DFT results

B₄P₂AsSb [Pmm2, #25]; PBEsol; conduction-band effective mass 0.30 m₀